Calculated properties

Formula, Space group, Case, Theory, Remark, Result, experiment
trigonal WMo2Se2Te4, "P3m1, trigonal", +2% biaxial strain in the (0001) plane, r2SCAN+rVV10+SOC, -, E_strained − E_unstrained 10.32 meV atom⁻¹; ⟨σ∥⟩ (tension positive) 3.255 GPa, -
trigonal MgLaAg2Ga2, "P-3m1, trigonal", -, hybrid DFT (HSE06), -, stiffness matrix element C33 94.68 GPa; stiffness matrix element C44 34.49 GPa; isotropic Poisson ratio (VRH) 0.294; polycrystalline P-wave velocity 4.106 km/s; shear sound speed (polycrystalline) 2.218 km/s; ΘD (elastic) 265.6 K, -
wurtzite silicon carbide, -, +0.8% uniaxial strain along [1-100], DFT (r2SCAN), -, lattice constant a 3.092 Å; lattice constant c 5.044 Å; volumetric mass density 3.204 g/cm3; mean NN distance 1.885 Å; d_min(C–first shell) 1.885 Å; maximum first-shell C–neighbour separation r_max 1.897 Å, "unstrained SiC (2H wurtzite, P63mc): density 3.2 g/cm³ (single crystal, X-ray density, X-ray diffraction); unstrained SiC (α, wurtzite, P63mc): a = 3.081, c = 5.039 Å"
tetragonal WNbSi2, "P4mm, tetragonal", -, LAK, -, density of states within about 0.2 eV of the Fermi energy 0.386 states/eV per atom; average Fermi velocity 4.447 10⁵ m/s, -
Sr2CaTe3, P-3m1, -, DFT-PBEsol, -, ε(0) 11.9, -
tetragonal CaGa2SiN4, "I-42m, tetragonal", at 12 GPa, r2SCAN+D3(BJ), -, ε(0) 11.1, -
InAl4Sb5, I-4, -, DFT (r2SCAN), -, formation energy from the elements -0.25 eV per atom, -
orthorhombic ordered HgSe0.75S0.25, "Amm2, orthorhombic", -4.5% uniaxial strain along [010], DFT (r2SCAN), -, "E_strained − E_unstrained 6.389 meV atom⁻¹; σ (uniaxial, tension positive) -1.384 GPa", -
orthorhombic CoPt3O6, "Cmmm, orthorhombic", at 4 GPa, r2SCANh, not the ground state, magnetization M 0.30 μB/atom, -
alpha-quartz germanium dioxide, "P3_121, trigonal", +0.8% uniaxial strain along [1-100], DFT (r2SCAN), -, lattice constant a 5.015 Å; lattice constant c 5.668 Å; volumetric mass density 4.245 g/cm3; mean NN distance 1.743 Å; d_min(O–first shell) 1.742 Å; maximum first-shell O–neighbour separation r_max 1.749 Å, "unstrained GeO2 (hexagonal, α-quartz type, P3121): density 4.228 g/cm³; unstrained GeO2 (α-quartz type, P3121): a = 4.987, c = 5.652 Å (299 K)"
Ca3Ga2P4, C2/c, -, DFT (LDA), doubtful: it includes the strain energy of another functional's geometry, formation energy from the elements -0.91 eV per atom, -
orthorhombic Cs2Li4AsSb, "Pmm2, orthorhombic", -, PBEsol+D3(BJ)+SOC, -, mean atomic volume 26.3 A^3/atom, -
half-Heusler HfIrAs, "F-43m, cubic", -, DFT (r2SCAN), without LO-TO splitting, top zone-centre optical mode 180 cm^-1, -
monoclinic HgZn3S2Se2, "Pm, monoclinic", -, hybrid DFT (HSE06), -, lowest ω_opt(Γ) (< 0 if imaginary) 34.59 cm^-1, -
B2 TiCo, -, -, DFT (r2SCAN), without LO-TO splitting, top zone-centre optical mode 243 cm^-1, -
tetragonal ordered Sc0.5Al0.5N, "P4/mmm, tetragonal", -0.8% biaxial strain in the (001) plane, N12, -, mean atomic volume 9.6 A^3/atom, -
trigonal barium calcium tantalate, "P-3m1, trigonal", +4.5% shear strain between [1-100] and [11-20], hybrid DFT (HSE06), -, theoretical band gap Eg 4.77 eV, -
HfS2, Pa-3, -, DFT (LDA), -, mean atomic volume 19.6 A^3/atom, -
ZnTe, F-43m, at 6 GPa, hybrid DFT (HSE06), -, theoretical minimum direct band gap 2.760 eV, "ZnTe (cubic, F-43m) at ambient pressure: band gap 2.26 eV (300 K)"
Hf2InN, P63/mmc, "+3% biaxial strain in the (11-20) plane, other dimensions held", DFT (r2SCAN), -, lowest ω_opt(Γ) (< 0 if imaginary) 44.99 cm^-1, -
rhombohedral SrNiZn2, "R3m, rhombohedral", on the lattice of SrNiCu2, DFT (LDA), -, density of states within about 0.2 eV of the Fermi energy 0.532 states/eV per atom; average Fermi velocity 5.608 10⁵ m/s, -
MAX-phase Ti2AlN, -, -, DFT-PBEsol, -, density of states within about 0.2 eV of the Fermi energy 0.461 states/eV per atom, -
tetragonal NiAu2In, "P4/mmm, tetragonal", -, vdW-DF-C09, -, lowest ω_opt(Γ) (< 0 if imaginary) 65.41 cm^-1, -
rhombohedral Cs2Rb2CdP2, "R-3m, rhombohedral", on the lattice of Cs2K2CdP2, DFT (r2SCAN), -, mean NN distance 3.061 Å; average Rb-site bond length (9 nearest neighbors) 3.741 Å, -